According to DFT-PBEsol, a neutral S-site vacancy (next to 4 Hg) in CdHg2S3 in #119 (30-site supercell, all Δμ = 0 relative to the elemental phases) has a formation energy of 1.49 eV.
According to DFT-PBEsol, a neutral Se vacancy (next to 1 Y) in CaYSe2F in P4/nmm (30-atom cell, from the pure elements) has a formation energy of 2.05 eV.
According to DFT (LDA), a neutral Se-site vacancy (site 2 of 2) in Sc6SiAs2Se3 in #12 (36-site supercell, all Δμ = 0 relative to the elemental phases) (remark: doubtful: it includes the strain energy of another functional's geometry) has a formation energy of 4.40 eV.
At the DFT (LDA) level, a neutral Ag interstitial in silver indium sulfide in #160 (28-site supercell, all Δμ = 0 relative to the elemental phases) (remark: doubtful: it includes the strain energy of another functional's geometry) shows a formation energy of 0.10 eV.
At the MACE-MPA-0 (machine-learned potential) level, a neutral Sn interstitial in Ag2CdSnS2Se2 in #5 (32-site supercell, all Δμ = 0 relative to the elemental phases) shows a formation energy of 0.81 eV.
At the DFT-PBEsol level, a neutral O interstitial in Ba3Ti2SnO9 in #164 (30-site supercell, all Δμ = 0 relative to the elemental phases) shows a formation energy of 1.76 eV.
According to DFT-r2SCAN, a neutral Al-site vacancy (site 1 of 2) in In2Al2N3P in #156 (32-site supercell, all Δμ = 0 relative to the elemental phases) has a formation energy of 4.73 eV.
At the DFT-HSE06 level, a neutral Pt interstitial in Sr6RhPt in #163 (32-site supercell, all Δμ = 0 relative to the elemental phases) (remark: doubtful: it includes the strain energy of another functional's geometry) shows a formation energy of -1.44 eV.
At the DFT-PBEsol level, a neutral H interstitial defect in GaAl5Sb6 in #146 (48-site supercell, all Δμ = 0 relative to the elemental phases) shows a formation energy of 1.15 eV.
At the DFT-PBEsol level, a neutral In antisite on the Ga site (site 1 of 2) in InGa4AlN6 in #146 (24-site supercell, all Δμ = 0 relative to the elemental phases) shows a formation energy of 1.40 eV.
According to DFT-PBEsol, a neutral Ga-on-Y antisite in Mg3Y3Cu2Ga in P31m (27-atom cell, from the pure elements) has a formation energy of 0.97 eV.
At the DFT-r2SCAN level, a neutral Al antisite on the As site (site 2 of 2) in Al2AsSb in #25 (48-site supercell, all Δμ = 0 relative to the elemental phases) (remark: doubtful) shows a formation energy of 3.66 eV.
According to DFT-HSE06, a neutral Sn-site vacancy in Zr2Sn in #140 (supercell of 24 atoms, under zirconium-rich conditions) (remark: doubtful: it includes the strain energy of another functional's geometry) has a formation energy of 1.56 eV.
According to DFT-HSE06, a neutral Rh-site vacancy in BaRhCu2 in #160 (32-site supercell, all Δμ = 0 relative to the elemental phases) (remark: doubtful: it includes the strain energy of another functional's geometry) has a formation energy of 0.73 eV.
According to DFT-HSE06, a neutral Mg antisite on the Ba site in Ba2Mg3Al in #166 (24-site supercell, all Δμ = 0 relative to the elemental phases) (remark: doubtful: it includes the strain energy of another functional's geometry) has a formation energy of 0.78 eV.
According to SevenNet-l3i5 (machine-learned potential), a neutral Bi-on-Mg antisite in Mg2BiO4 in I41/amd (28-atom cell, from the pure elements) has a formation energy of 3.26 eV.